Computed values

ordered CdTe0.5Se0.5 in Cm, no. 8, -3% uniaxial strain along [010] / PET-MAD-S 1.6 (machine-learned potential) / cell volume per atom: 32 A^3/atom